Calculated properties

At the r2SCAN level, amorphous Fe81B10C9 (remark: a learned potential made the glass; this method failed its lab check) shows a lattice thermal conductivity κL at 300 K of 0.95 W/(m K).